* V2CO [R-3m], (11-20) surface, 5.9 Å film: PBEsol work function 3.93 eV